r²SCAN ΔSCF on r²SCAN+rVV10 geometries run on pristine Mo(110), surface Mo atom (bonded to 10 Mo, and to Cl of the adsorbate; level with the adsorbate-free surface's top heavy atom; one of 6 alike) beside intact adsorbed TiCl4, surface coverage 0.89 nm⁻² (remark: its lab check passed, but had no case like this; partly dissociated, with a bond stretched by over 18%; at best metastable, as a reacted form is lower) finished: Mo 3d5/2 binding energy (referenced to the Fermi level, calibrated to one measured line) = 227.73 eV, Mo 3d5/2 BE shift from the substrate signal = -0.17 eV, ΔBE_initial(Mo 3d5/2) vs. substrate peak = 0.00 eV, final-state term of ΔEB(Mo 3d5/2) relative to the substrate peak = -0.17 eV